First-principles data

calcium iodide (Pnnm, orthorhombic)
functional: PW91
energy of formation: -1.9 eV per atom
measured: CaI2 (P-3m1): formation enthalpy -533.5 kJ/mol (single crystal, 298 K)

cubic CsHgCl<sub>3</sub>
functional: PET-OMat-S (machine-learned potential)
energy of formation: -1.3 eV per atom